DFT results

WC gives ZrTi<sub>2</sub>Pd<sub>3</sub>GeSi<sub>2</sub> in Cm, monoclinic (remark: doubtful: it includes the strain energy of another functional's geometry) a Ti<sub>3</sub>Pd<sub>3</sub>GeSi<sub>2</sub>–Zr<sub>3</sub>Pd<sub>3</sub>GeSi<sub>2</sub> mixing energy (Imm2 endmembers as reference) of 10.74 meV/atom.